Simulation summary

Ta8Ni (space group I4/mmm), (110) surface, 20.2 Å film by r2SCAN+rVV10 -> theoretical band gap 0.00 eV
Ag2SbS3 (space group Imm2), (010) surface, 11.8 Å film by r2SCAN (remark: doubtful) -> work function 5.47 eV
B2 Ga1 P3 (space group #156), point defect V_P^× (site 5 of 6), 48-atom cell, from the pure elements by LDA (remark: doubtful: it includes the strain energy of another functional's geometry) -> defect formation energy 3.30 eV
Ge1 Si3 Sn2 (space group #4) by MACE-MPA-0 (machine-learned potential) (remark: doubtful: the cell and its end members may not have kept one structure) -> energy of mixing from SiGe and SnSi in the P21 structure 13.43 meV/atom
Al1 Lu3 O6 (space group #148), point defect V_Al^× (site 2 of 2), 40-atom cell by PBEsol -> theoretical widest gap near the Fermi level 4.465 eV, theoretical gap between filled and empty levels 0.000 eV
Pt3 Ti2 Zn2 (space group #166) by r2SCAN -> volume 16.1 Å³/atom
Pt1 Se1 Ta2 Te5 (space group #8) by r2SCAN+rVV10 -> density 8.768 g/cm³, mean distance to the nearest neighbour 2.664 Å, lattice constant a 13.67 Å, lattice constant b 3.558 Å, lattice constant c 11.21 Å, β of the conventional cell 117.7 °
Pt4 Sb4 Zr3 (space group #121), point defect V_Sb^× (8-fold site), 33-atom cell by r2SCAN -> mean outward shift of the defect site's first shell of neighbours 0.006 Å, largest shift of a host atom 0.065 Å
Ca3 Ni2 Sn4 (space group #12), (0 1 0) facet, 9.1 Å film by HSE06 -> theoretical band gap 0.00 eV
ScBr2I (space group C2/m), sheet, 1 layer by HSE06+D3 -> electron affinity 3.63 eV
Al2 Sn1 Te1 (space group #122) by MACE-MPA-0 (machine-learned potential) -> energy of formation -0.10 eV/atom
PdRh3Ni4As2P2 (space group I4mm) by PBEsol -> volume 12.5 Å³/atom
Ga8 S5 Se3 (space group #8) by r2SCAN+D3(BJ) -> mean distance from Se to its 3 nearest neighbours 2.437 Å, mean distance from S to its 3 nearest neighbours 2.338 Å
La1 Rh6 Se8 (space group #148), point defect C_i^×, 30-atom cell by r2SCAN+SOC -> density of states within about 0.4 eV of the Fermi level 0.392 states/eV per atom
Ba2CuO2F2 (space group I4/mmm), neutral O interstitial, 35-atom cell, from the pure elements by r2SCAN -> defect formation energy 0.24 eV
BaLa2Pt (space group R-3m) by r2SCAN+SOC -> volume 42.1 Å³/atom